Q: What does r²SCAN give for a Zn atom (neighbours O at 1.93, 1.94, 1.98 and 2.02 Å; nearest metal In at 2.93 Å; 3.76 Å from the defect) at an O vacancy (charge +2; the missing O was bonded to 2 In and 2 Zn; nearest metals Zn at 1.6 Å, Zn at 1.9 Å, In at 2.5 Å, In at 2.6 Å and Ga at 3.0 Å) in a-InGaZnO$_4$ (cooling rate 270 K/ps) (remark: such values missed their lab check; a learned potential made the glass; includes a lasting rearrangement of the glass)?
A: The nuclear quadrupole coupling constant C_Q of ⁶⁷Zn is 25.2 MHz and the quadrupolar asymmetry is 0.26.